crystal & space group & system & theory & remark & result & measured \\
\hline
CrCS & Pmn2$_{1}$ & - & LDA & - & density of electronic states g(E) within roughly 0.2 eV on either side of the Fermi level 0.640 states/eV per atom & - \\
In2GaAlSe6 & P-6m2 & - & MACE-MPA-0 (machine-learned potential) & - & lowest optical phonon frequency at Γ (imaginary shown as negative) -82.03 1/cm & - \\
SnS & Fm-3m & fixed SnSe cell & PBE & - & longitudinal sound speed in the polycrystalline material 3.842 km/s; polycrystalline shear wave velocity 2.354 km/s; elastic Debye temperature θ$_{D}$ 255.7 K & unstrained SnS (Pnma): longitudinal speed of sound = 3715 m/s (ultrasonic pulse echo), transverse speed of sound = 1701 m/s, or 1.701 km/s (ultrasonic pulse echo); unstrained SnS (phase not stated): Debye temperature = 270 K (80 K) \\
Zr2Ni2GeSi3 & Pm & - & PBE & - & theoretical band-gap energy 0.00 eV & - \\
cubic LaFeO3 & Pm-3m & at 6 GPa & WC & doubtful & total magnetic moment per atom 0.54 μB per atom & LaFeO3 (orthorhombic perovskite, Pnma) at ambient pressure: saturation moment per atom = 0.0088 μB (single crystal, in a saturating field, weak ferromagnetic moment of canted antiferromagnet, bulk) \\
HfZrRuN$_{3}$ & P-3m1 & - & PBEsol & - & density of electronic states g(E) within roughly 0.4 eV on either side of the Fermi level 0.223 states/eV per atom & - \\
wurtzite-derived ZnSiN$_{2}$ & - & ε_[100] = +1.5%, uniaxial & HSE06@PBE & - & theoretical E$_{g}$ (direct) 5.181 eV & - \\
ilmenite CdSnO3 & R-3 & -1.5% biaxial strain in the (0001) plane, other dimensions held & PBEsol+D3 & - & strain energy E$_{s}$ 7.648 meV per atom; average in-plane stress (tensile positive) -6.546 GPa & - \\